tetragonal CuCr₂O₄ (copper chromite) [No. 141] (start: r²SCAN+U) was studied in spin-polarised G₀W₀@r2SCAN+U (with r2SCAN+U's spin-orbit coupling added), where its margin from the conduction edge up to the lowest empty d level by G0W0 from r2SCAN+U with spin-orbit coupling equals 0.00 eV.
Within spin-polarised G₀W₀@r2SCAN+U (with r2SCAN+U's spin-orbit coupling added), tetragonal BaSrCu₂O₄ (barium strontium copper oxide) [No. 123] (start: r²SCAN+U) is found to have a margin from the conduction edge up to the lowest empty d level by G0W0 from r2SCAN+U with spin-orbit coupling of 0.47 eV.